DFT results

When Cl on the F site in alpha-CaF2 (substitution level 1/16) is calculated with GGA-PBE, the substitutional energy is 3.47 eV.